Calculated properties

[r2SCAN+rVV10] initially bare CoSi2(111), ending in a Si-Co-Si trilayer, after adsorbing 3.6 S per nm², 1.10 nm² cell (remark: a rebuilt layer, which a real surface needn't reach; from a provisional projection): avg. ICOHP (Si–Co back bonds, intact), before modification, surface Si binding 1 added S = -2.43 eV, mean ICOHP of remaining silicon–cobalt back bonds after the modification at surface Si attached to 1 added S = -2.03 eV